First-principles data

[r2SCAN meta-GGA] In₂Pd₃Zr (P-3m1): λ at the reflectance dip = 520 nm, reflectance R(λ_dip) = 42 %